Crystal, Symmetry, Case, Theory, Result
tetragonal V6Ni5Cu4, P42/mnm, -, r2SCAN, ρ 7.92 g cm⁻³; cohesive energy 4.47 eV per atom; electronic density of states at the Fermi level N(EF) 0.776 per eV per atom
DyNiPtO4, P1, -, r2SCAN+U, ρ 9.54 g cm⁻³; formation energy with respect to competing phases 136 meV per atom; electronic density of states at the Fermi level N(EF) 0.04 per eV per atom
monoclinic AgAu5Se3, C2/m, -, r2SCAN+rVV10, ρ 11.11 g cm⁻³; formation energy with respect to competing phases 33 meV per atom; cohesive energy 3.42 eV per atom; electronic density of states at the Fermi level N(EF) 0.12 per eV per atom
rhombohedral VSb2Te4, R-3m, -, r2SCAN+rVV10, ρ 6.32 g cm⁻³; cohesive energy 3.17 eV per atom
Ag4MnO3S, P1, -, r2SCAN+rVV10, ρ 7.13 g cm⁻³; formation energy with respect to competing phases 64 meV per atom; cohesive energy 3.98 eV per atom
tetragonal Zn3SnSe5, P-421m, -, r2SCAN+rVV10, ρ 5.33 g cm⁻³; formation energy with respect to competing phases 20 meV per atom; cohesive energy 3.13 eV per atom
monoclinic Te2SO3, P21, -, r2SCAN+rVV10, ρ 4.81 g cm⁻³; formation energy with respect to competing phases 43 meV per atom; cohesive energy 3.63 eV per atom
monoclinic La5Ti3O12, P21/c, -, r2SCAN+U, ρ 6.17 g cm⁻³; formation energy with respect to competing phases 97 meV per atom
MgAu, P42/mmc, -, r2SCAN, ρ 10.53 g cm⁻³; formation energy with respect to competing phases 70 meV per atom; cohesive energy 3.11 eV per atom; electronic density of states at the Fermi level N(EF) 0.20 per eV per atom
cubic AlTi2O4, Fd-3m, -, r2SCAN+U, ρ 4.20 g cm⁻³; formation energy with respect to competing phases 12 meV per atom
ScSn2Bi3, Pm, no spin, r2SCAN+rVV10, ρ 7.64 g cm⁻³; cohesive energy 3.35 eV per atom; electronic density of states at the Fermi level N(EF) 0.158 per eV per atom
Nb3V2N6, P63/mcm, -, r2SCAN, ρ 6.82 g cm⁻³; formation energy with respect to competing phases 76 meV per atom; cohesive energy 6.41 eV per atom; electronic density of states at the Fermi level N(EF) 0.28 per eV per atom
tetragonal MnCoAl2, P4/mmm, -, r2SCAN, ρ 5.58 g cm⁻³; formation energy with respect to competing phases 58 meV per atom; cohesive energy 4.16 eV per atom; electronic density of states at the Fermi level N(EF) 0.34 per eV per atom
Cd3TeO5, P21/c, -, r2SCAN+rVV10, ρ 7.09 g cm⁻³; formation energy with respect to competing phases 101 meV per atom; cohesive energy 3.52 eV per atom
Mn3Ni14Be8Si3, P4/nmm, -, r2SCAN, ρ 6.87 g cm⁻³; electronic density of states at the Fermi level N(EF) 0.41 per eV per atom
hexagonal MnBe4Al, P-6m2, -, r2SCAN, ρ 3.45 g cm⁻³; formation energy with respect to competing phases -16 meV per atom; electronic density of states at the Fermi level N(EF) 0.27 per eV per atom